Computed values

Stillinger-Weber (force field) predicts that rhombohedral Zn2SeTe (R3m, no. 160) (under uniaxial strain of -1% in the [0001] direction) (remark: without LO-TO splitting) has a highest phonon wavenumber at q = 0 (without LO–TO splitting) of 315 cm⁻¹.